When Sc3HfCo4 (Pmmm) (biaxial ε∥ = +1.5%, (001) plane) is calculated with BEEF-vdW, the DOS within ~0.2 eV of EF is 0.428 states/eV per atom, the degree of spin polarisation around EF is 46.54 % and the largest single-site spin moment (m_max) is 0.645 μB.
When AuTaF6 (P42/mcm) is calculated with DFT-PBEsol, the calculated minimum direct band gap is 1.626 eV.